r²SCAN+rVV10 predicts that Hf0.5Zr0.5O2:Be (3.12 cat%) in the monoclinic P21/c phase with compensating V_O on 1.56% of sites (epitaxially strained to the (111) plane of the polar phase at -2% biaxial strain, in its own lowest-energy orientation, single Zr16Hf15BeO63 SQS) (remark: the monoclinic phase is strongly distorted) has an average Z*_Born(Be) of 2.00 e, an average Z*_Born(Hf) of 5.19 e, an average Z*_Born(Zr) of 5.26 e and an average Z*_Born(O) of -2.60 e.